Calculated properties

| crystal | symmetry | theory | result |
|---|---|---|---|
| Fe4 Hf5 Ta1 | #123 | r²SCAN | Fermi-level DOS projected onto Hf 5d orbitals (per eV per Hf atom) 0.38; Fermi-level DOS projected onto Ta 5d orbitals (per eV per Ta atom) 0.87; Fermi-level DOS projected onto Fe 3d orbitals (per eV per Fe atom) 0.38 |
| Au2 La3 N1 | #15 | r²SCAN | Fermi-level DOS projected onto La 5d orbitals (per eV per La atom) 0.76; Fermi-level DOS projected onto La 4f orbitals (per eV per La atom) 0.081; Fermi-level DOS projected onto Au 5d orbitals (per eV per Au atom) 0.050; Fermi-level DOS projected onto N 2p orbitals (per eV per N atom) 0.079 |